DFT results

Q: What does r²SCAN give for ruthenium solute at the Σ7 CSL symmetric tilt boundary (321)[1̄11] in fcc copper (solute swapped for a Cu atom 1.8 Å from the plane of the boundary, one per 0.96 nm² of boundary area) (remark: this method missed its lab check)?
A: The segregation energy from a substitutional site in bulk Cu (negative if bound) is -0.13 eV.